{"formula": "GeSi4C7", "sg": "P-6", "xc": "PBE+D3(BJ)", "remark": "doubtful: the gap is so narrow that the bands may be inverted", "me* [m₀]": 0.06}
{"formula": "HfZrS₂Se₂", "case": "2D slab", "xc": "PBE", "valence band maximum below the vacuum level [eV]": 5.88}
{"formula": "AuBi₄", "sg": "No. 125", "xc": "r²SCAN", "DOS at the Fermi level [states/eV per atom]": 0.590}
{"formula": "Cd2SnGeO6", "sg": "R3", "xc": "mBJ", "hole effective mass (harmonic mean over directions) [m₀]": 2.338}
{"formula": "rocksalt strontia", "sg": "No. 225", "xc": "LDA", "calculated direct band gap [eV]": 3.206, "expt.": "smallest direct gap 5.79 eV (NaCl structure, 2 K, at X)"}
{"formula": "Si9C", "sg": "Cm", "case": "on the lattice of Ge9C", "xc": "PBE", "remark": "doubtful: so small a gap may close between the k-points", "calculated VBM–CBM gap [eV]": 0.08}
{"formula": "YbMg₂SbBi", "sg": "No. 156", "case": "-0.75% uniaxial strain along [0001]", "xc": "SevenNet-l3i5 (machine-learned potential)", "average volume per atom [Å³/atom]": 29.5}
{"formula": "GeSSe", "sg": "No. 156", "xc": "PET-OMAD-S+D3(BJ) (machine-learned potential)", "average volume per atom [Å³/atom]": 19.4}